First-principles data

added Au atom in a-W₃₉Si₂₃N₃₈, relaxed from the largest voids, mean over sites by r²SCAN (remark: a learned potential made the glass) -> atoms-in-molecules (AIM) charge on Au at the saddle of the easiest diffusion jump -0.50 e, volume of the Bader basin of Au at the easiest hop's saddle 21.5 Å^3, magnetic moment of Au at the easiest hop's saddle 0 μ_B, Au nearest-neighbor distance in the transition state of the easiest hop 2.28 Å
added Au atom in a-ZrB₂, relaxed from the largest voids, mean over sites by r²SCAN (remark: a learned potential made the glass) -> atoms-in-molecules (AIM) charge on Au at the saddle of the easiest diffusion jump -1.05 e, volume of the Bader basin of Au at the easiest hop's saddle 21.7 Å^3, magnetic moment of Au at the easiest hop's saddle 0 μ_B, Au nearest-neighbor distance in the transition state of the easiest hop 2.09 Å